Computed values

- epsilon-Ti₂N, +1% biaxial strain parallel to (001), zero out-of-plane strain: GFN1-xTB (tight binding) elastic strain energy 3.877 meV atom⁻¹, mean biaxial stress (tension positive) 3.799 GPa
- CdSiN₂ [P3m1, #156], same cell size and shape as ZnSiN₂: SevenNet-l3i5 (machine-learned potential) C11 299.6 GPa, C12 236.1 GPa, C13 319.2 GPa, C33 652.9 GPa, C44 -17.99 GPa
- B₅P₃As₂ [Imm2, #44]: DFT-r2SCAN theoretical Eg 1.27 eV
- HfPtSe₄ [P2/m, #10]: DFT (LDA) E_form -0.78 eV atom⁻¹
- K₂SiF₆ [Fm3̄m, #225], +1% biaxial strain parallel to (111), zero out-of-plane strain: DFT (LDA) static εr 5.0
- Zn5S2Se2Te [R3m], +1.6% biaxial strain in the (0001) plane, other dimensions held: DFT (LDA) theoretical Eg 0.24 eV
- BaMg₂S₃ [Cmcm, #63]: PET-OMat-S (machine-learned potential) average volume per atom 26.9 Å³/atom
- Zr₂AlC MAX phase [P6₃/mmc, #194]: DFT-r2SCAN average volume per atom 17.4 Å³/atom